Simulation summary

When PtAg (No. 164) is calculated with PET-OMAD-S (machine-learned potential), the volume is 16 Å³ per atom.
When an O$_{N}$ center (site 2 of 3) in Ti$_2$W$_3$N$_5$ (No. 187) (1-in-20 replacement) is calculated with r2SCAN meta-GGA, the lattice constant a is 2.863 Å, the lattice constant c is 14.04 Å, the mean distance from the doped site to its 6 nearest neighbours is 2.190 Å and the change in volume per atom is 0.084 %.